* a-InGaZnO4 (6.9 OH/nm²), band of the Si-H stretch of SiH3 bonded to O (the highest in wavenumber of 3 such; one mode per cell) at the reacting site before the step O-SiH3* + H2O → O-SiH2(OH)* + H2 (earlier: SiH3(NiPr2) binds at O-H and loses NiPr2 as HNiPr2), cell area 1.2 nm²: r²SCAN+rVV10 (remark: not checked against measurements; one small patch, and a learned potential made the glass) infrared intensity (per cell, field normal to the surface) 35 km/mol
* amorphous SiO2 with 4.1 OH per nm², band of the O-H stretch of hydrogen-bonded OH bonded to Si (the lower in wavenumber of 2 such; 2 modes per cell) at the reacting site after the step O-H* + Si(nPr)(OMe)3 → O-Si(OMe)3* + C3H8, 1.5 nm² cell: r²SCAN+rVV10 (remark: not checked against measurements; one small patch, and a learned potential made the glass; the product may have lower forms) infrared intensity (per cell, field normal to the surface) 140 km/mol